First-principles data

Q: What does hybrid DFT (HSE06) give for SScSe [P-1] (remark: doubtful)?
A: The effective mass of electrons is 0.54 m_0.

Q: What does DFT (PBEsol) give for CrTe5 [Cmmm]?
A: The density of electronic states g(E) within roughly 0.2 eV on either side of the Fermi level is 0.374 states/eV per atom, the spin polarisation of the electronic states near the Fermi level is 12.93 %, the highest spin magnetic moment among all atomic sites is 3.329 μB and the orbital magnetic moment μ_L of the most magnetic species is 0.008 μB.

Task: estimate the HSE12 result for As3FeO7 [C2221] (remark: not the ground state).
Answer: net magnetization 0.09 μ_B/atom

Q: What does DFT (r2SCAN) give for Ga7N3As3Sb [Imm2] (+2% uniaxial strain along [100])?
A: The longitudinal stress in uniaxial tension (+) or compression (−) is 1.350 GPa.